DFT results

amorphous HfO2 with 6.7 OH per 100 Å² of surface, tetraisopropoxohafnium adsorbed on a full inhibitor layer of (dimethylamino)trimethylsilane (bound by SiMe3(NMe2) + H* → SiC3H9* + C2H7N; 2.5 per nm²), 1.19 nm² periodic slab, gas held at 10 Pa / transition-state theory on ωB97M-V//r²SCAN+rVV10 (remark: not checked against measurements; crowded by its periodic images; one patch of a glass that a learned potential made; with estimated vibrations) / log10 of the equilibrium site occupancy (fraction of sites) by the intact molecule at 250 °C, neglecting reactions -4.9
amorphous SiO2 with 4.1 OH per nm², MoCl5 adsorbed on a full inhibitor layer of benzoic acid (bound by PhCOOH + OH* → C7H5O2* + H2O; 3.4 per nm²), less one molecule per cell,, 1.45 nm² cell / rev-vdW-DF2//r²SCAN+rVV10 (remark: not checked against measurements; one patch of a glass that a learned potential made; the slab has a lower form) / molecular adsorption energy (negative if bound) -1.17 eV